Simulation summary

We ran HSE06 hybrid DFT on K$_{2}$ZnCl$_{4}$ (potassium zinc chloride) (I4/mmm) and found that its calculated VBM–CBM gap is 4.80 eV. We ran DD-RSH-CAM on ordered YSc$_{0.5}$In$_{0.5}$N$_{2}$ (I4/mmm) (pressure: 6 GPa) and found that its calculated VBM–CBM gap is 1.63 eV.